Simulation summary

Within PBEsol, Bi incorporated on the Al sublattice (site 4 of 4) in kyanite (Al$_2$O$_5$Si) (No. 2) (1 in 8) (remark: doubtful: the cell isn't fully relaxed) is found to have a substitution energy of 7.08 eV.